First-principles data

Task: estimate the HSE06 result for LiAlSe2 [Pmm2].
Answer: median optical transition energy E_med 7.477 eV and energy relative to the ordered I-42d structure 22.31 meV/atom

Q: What does r²SCAN give for NaCdF3 [Pm-3m]?
A: The median optical transition energy E_med is 12.14 eV.

Task: estimate the r2SCAN+rVV10 result for NiN4H6O4 [C2/m] (at 6 GPa).
Answer: median optical transition energy E_med 5.689 eV

Q: What does DSH give for Cu2AlBS4 [P1]?
A: The median optical transition energy E_med is 6.961 eV.

Task: estimate the HLE17 result for LaYO3 [Pm-3m].
Answer: median optical transition energy E_med 2.615 eV

Q: What does WC give for TlHgF3 [Pm-3m]?
A: The median optical transition energy E_med is 6.759 eV.

Task: estimate the rev-vdW-DF2 result for BNH5Br [Cmc21] (on the lattice of BNH5Cl).
Answer: median optical transition energy E_med 9.156 eV

Q: What does HSE06 give for CdPb3SSe3 [Immm] (Imm2 order with 42% unlike pairs)?
A: The median optical transition energy E_med is 3.330 eV.

Q: What does r²SCAN give for Ca3Ga2O6 [I4/mmm] (-2% uniaxial strain along [100])?
A: The median optical transition energy E_med is 9.116 eV, the ΔE vs. the undeformed cell is 0.621 meV/atom and the σ_uniaxial (tensile > 0) is -0.760 GPa.

Q: What does HSE06+D3(BJ) give for AgSbO2 [Pma2]?
A: The median optical transition energy E_med is 6.033 eV.

Q: What does HSE06 give for CuAsN2 [Fdd2] (I-42d order)?
A: The median optical transition energy E_med is 6.152 eV.

Q: What does HSE06+BSE give for SiO2 [P6_322] (-2.4% uniaxial strain along [11-20], other dimensions held)?
A: The median optical transition energy E_med is 11.32 eV.

Q: What does G0W0+BSE give for hexagonal SrNiO3 [P63/mmc] (at 9 GPa) (remark: doubtful: the differences between the cells may be largely numerical noise or rounding)?
A: The median optical transition energy E_med is 6.411 eV.

Q: What does PBEsol give for SrCuSeF [P4/nmm] (+1.5% biaxial strain in the (001) plane)?
A: The median optical transition energy E_med is 5.049 eV, the ΔE vs. the undeformed cell is 2.276 meV/atom and the ⟨σ_∥⟩ (tension positive) is 1.470 GPa.

Q: What does r²SCAN give for PtTl2F6 [P-3m1] (+1.5% uniaxial strain along [1-100])?
A: The median optical transition energy E_med is 7.172 eV, the ΔE vs. the undeformed cell is 0.243 meV/atom and the σ_uniaxial (tensile > 0) is 0.482 GPa.

Q: What does r²SCAN give for Sr4Hf4O11 [Amm2] (on the lattice of Sr4Ti4O11)?
A: The median optical transition energy E_med is 8.352 eV.

Q: What does MS2 give for Ca2TiGeO6 [I4/m]?
A: The median optical transition energy E_med is 7.922 eV.

Q: What does revTPSS give for Ba2HfGeO6 [P4/mmm]?
A: The median optical transition energy E_med is 8.993 eV.

Task: estimate the evGW0@r2SCAN result for SrAg2SnS3Se [P1].
Answer: median optical transition energy E_med 6.035 eV

Q: What does LDA give for CaSn2Te3 [P-3m1]?
A: The median optical transition energy E_med is 2.398 eV.

Q: What does r²SCAN give for In5Ga3N8 [C222]?
A: The median optical transition energy E_med is 5.836 eV.

Q: What does r2SCAN+D3(BJ) give for B3N2P [Fmm2] (at 2 GPa)?
A: The median optical transition energy E_med is 4.840 eV.

Task: estimate the mBJ result for CO [Pnma] (at 0.5 GPa).
Answer: median optical transition energy E_med 11.62 eV

Task: estimate the TASK result for MgSiO3 ilmenite (-3% biaxial strain in the (11-20) plane).
Answer: median optical transition energy E_med 16.81 eV